Calculated properties

Hf3TaN4 (Pmm2, #25) | r2SCAN+D3(BJ)-ATM | density of states within about 0.2 eV of the Fermi level: 0.309 states/eV per atom
NbOsRh2 (C2/m, #12) | DFT (PBEsol) | density of states within about 0.4 eV of the Fermi level: 0.699 states/eV per atom | highest zone-centre vibration of the computed cell: 237.6 cm⁻¹
ScTi2B4 (Immm) | DFT (r2SCAN) | resistivity at 300 K: 16 μΩ cm
ordered In0.2Al0.8P0.6Sb0.4 (R3m, #160) | DFT (PBEsol) | hole mass (harmonic mean over directions): 0.225 m_e | shear modulus (Hill average): 34.21 GPa | Young's modulus (Hill average): 87.53 GPa | elastic constant C11: 117.3 GPa | elastic constant C12: 42.06 GPa
VZrS3Se (Cm) | r2SCAN+D3(BJ) | lowest optical phonon at the zone centre (negative if imaginary): 63.47 cm⁻¹
Pd3Cu2Ge (Cmmm, #65), -3% uniaxial strain along [010] | DFT (PBEsol) | lowest optical phonon at the zone centre (negative if imaginary): 95.05 cm⁻¹
HgPd2Cu3 (P-3m1, #164) | TM | density of states within about 0.4 eV of the Fermi level: 0.352 states/eV per atom
AuNa2Ag (I-4m2) | DFT (r2SCAN) | volume: 20 Å³/atom
Sb2S3 (P2_1/m, #11) | DFT (r2SCAN) | formation energy: -0.3 eV/atom [measured: Sb2S3 (Pnma): formation enthalpy = -141.8 kJ/mol (298 K)]
NbRu3 (Pmm2, #25) | r2SCAN+SOC | density of states within about 0.2 eV of the Fermi level: 0.987 states/eV per atom | mean Fermi velocity: 3.847 10⁵ m/s | energy relative to the P63/mmc structure: 61.44 meV/atom
Sc2YN3 (P-3m1, #164) | PET-OMAD-S (machine-learned potential) | bulk modulus: 187 GPa
SrFeN (P4/nmm, #129) | DFT (r2SCAN) (remark: without LO-TO splitting) | highest zone-center phonon: 718 cm-1